DFT results

When the reaction ScCp2Cl(g) + 4 AlH3(N(CH3)3)(g) → Al3Sc(s) + AlCl(g) + 2 CpH(g) + 4 N(CH3)3(g) + 5 H2(g) is calculated with ωB97M(2) with measured sublimation enthalpies and rev-vdW-DF2's formation energy of the solid (remark: the same calculation in ωB97M-V missed its lab check), the enthalpy change of the reaction at 298 K is 3.66 eV. When the gas-phase dissociative ionization e⁻ + TiCl3(NC4H8) → TiCl2(NC4H8)⁺ + Cl + 2 e⁻ (ligand: pyrrolidino) is calculated with ωB97M-V//ωB97X-D3(BJ) (remark: not checked against measurements), the 0 K thermochemical limit for the reaction is 11.57 eV. We ran DFT-r2SCAN on a Ga atom (bonded to 4 O; 3.97 Å from the defect) at an O vacancy (charge 0; the missing O was bonded to 2 Ga and 1 Zn; nearest metals Ga at 2.1 Å, Ga at 2.4 Å, Zn at 2.6 Å, In at 3.6 Å and In at 3.6 Å) in InGaZnO4 in a low-density amorphous state at 4.75 g/cm³ (remark: not checked against measurements; a learned potential made the glass; with the core hole its sign may differ) and found that its initial-state Ga 1s binding energy relative to the average for gallium in the defect-free film is 0.21 eV and its initial-state chemical shift of the Ga 1s XPS binding energy from the same atom's defect-free value is 0.05 eV. When cation-codoped polar orthorhombic HfO2 containing Lu (6.25% of cation sites) and Nb (6.25% of cation sites) (stress-free, one quasi-random Hf28Lu2Nb2O64 cell, uniform polarization reversal with oxygen crossing the cation planes, through Pbcm) is calculated with DFT-PBEsol (remark: not checked against measurements), the ferroelectric switching barrier is 160.8 meV per formula unit, the energy of the switched state referenced to the as-built state, dopants staying on the same sites is 0.8 meV per formula unit and the Psp (half the switching charge along c) is 67.4 μC/cm². We ran harmonic transition-state theory on r2SCAN+rVV10//rev-vdW-DF2 on cyclo[CH(SiI2)CHCHCHCH]* → cyclo[CH(SiI)CHCHCHCH]* + I* on Si-terminated IrSi(011) (b < a < c) (remark: the same calculation in rev-vdW-DF2 missed its lab check on barriers) and found that its log10(kf/s⁻¹) at 200 °C is 10.6, its log10(kf/s⁻¹) at 300 °C is 10.9, its log10(kf/s⁻¹) at 400 °C is 11.1 and its log10 of the reverse rate coefficient in s⁻¹ per surface site at 300 °C, for unit coverages of the reacting species is 9.0. When the removal of one fluorine atom from an isolated IrF5 molecule to leave IrF4 is calculated with ωB97M-V//ωB97X-D3(BJ) (remark: not checked against measurements; includes a large, rough spin-orbit shift), the 0 K bond dissociation energy is 1.88 eV. We ran PBEsol ΔSCF on r2SCAN+rVV10 geometries on a C atom (bonded to 3 H and Al; one of 2 alike) of intact adsorbed AlMe3 on clean (10-10)-oriented AlN surface (coverage 1.08 per nm²) (remark: not checked against measurements; at best metastable, as a reacted form is lower) and found that its C 1s core-level shift with respect to C bound to 3 H and Al in gaseous TMA is -1.54 eV. When gaseous RhO2 (name: rhodium dioxide) is calculated with ωB97M-V//ωB97X-D3(BJ) (remark: spin-contaminated), the cation relaxation energy (E_relaxed − E_neutral geometry) is -0.01 eV. When H2S adsorbed on bare RuAl(110) (coverage 1.00 per nm², intact) is calculated with r2SCAN+rVV10 (remark: at best metastable, as a reacted form is lower in r2SCAN+rVV10), the shortest adsorbate–surface S–Ru distance is 2.31 angstrom and the largest change in S-H bond length on adsorption is 0.022 angstrom. When a complex of an O self-interstitial and substitutional Si on the Al site in alpha-alumina (charge +1, atom: O with 1 O at 1.42 Å, 1 Si at 1.65 Å and 1 Al at 2.19 Å, part of the defect) is calculated with r2SCAN ΔSCF (remark: such values missed their lab check), the O 1s core-level binding energy shift from the defect-free crystal is 1.96 eV, the initial-state component of the oxygen 1s XPS chemical shift, referenced to the defect-free host is 2.04 eV and the ΔEB(O 1s) due to final-state effects (vs. the pristine host) is -0.08 eV. We ran ωB97M-V//ωB97X-D3(BJ) on gaseous TaCl2Br⁺ (cation of: bromodichlorotantalum) and found that its ground-state multiplicity is 2. We ran r2SCAN+rVV10 on the etch step (*O)3Si(OCH3) + HF(g) → (*O)3SiF + CH3OH(g) (HF replacing OCH3) on α-cristobalite SiO2(101) with 4.9 single silanols per nm² (1.63 nm² cell) and found that its Si-F distance at the transition state (a bond that the reaction forms) is 2.17 Å, its O-H distance at the transition state (a bond that the reaction forms) is 1.01 Å, its fluorine–hydrogen separation in the transition state for the bond that breaks is 1.50 angstrom, its silicon–oxygen separation in the transition state for the bond that breaks is 1.77 angstrom and its lower limit for the imaginary reaction-coordinate frequency of the activated complex is 236 1/cm. We ran r2SCAN+rVV10 on rescaled PBEsol geometries on the close-packed B-type step (triangular microfacet) on the (111) surface of copper [#225] (unreconstructed, one layer high, from the vicinal (775) surface with terraces 13.8 Å wide) (remark: such dipoles came out smaller than the few measured ones) and found that its step dipole moment per repeat unit (positive when it reduces the work function) is 0.146 D. When Cu diffusion via vacancies in tantalum nitride [#187] (on Ta's site, paired with a vacancy of Ta) is calculated with RPBE on r2SCAN geometries (remark: not checked against measurements; activation energies built on it missed their lab check), the activation energy for migration within the (001) plane is 2.90 eV, the upper bound on the 3D migration barrier is 4.20 eV and the maximum saddle-point energy of the dopant-moving jumps, with the lowest dopant–vacancy pair as zero is 1.03 eV. We ran r2SCAN with semicore states on an O atom (bonded to 2 Ga and 2 Zn at 1.87 to 2.26 Å) in amorphous Ga-Zn mixed oxide with a molar Ga-to-Zn ratio of 5:1 (defect-free, quenched sample 1) (remark: such values missed their lab check; a learned potential made the glass) and found that its ¹⁷O QCC (C_Q) is 3.48 MHz. We ran DFT-HSE06 on substitutional Ti on the In site in indium antimonide (remark: this method missed its lab check) and found that its stable dopant charge state q (the only one) is 0.00 e.